DFT results

* MgNbRuAl in F-43m: r2SCAN bulk modulus 166 GPa
* tetragonal RuGe$_2$ in #123: r2SCAN bulk modulus 146 GPa
* orthorhombic AgZnTe$_2$ in #38: PET-OMAD-S (machine-learned potential) bulk modulus 49 GPa
* orthorhombic Cs$_3$TaSe$_3$Te in #36: PET-OMat-S (machine-learned potential) bulk modulus 11 GPa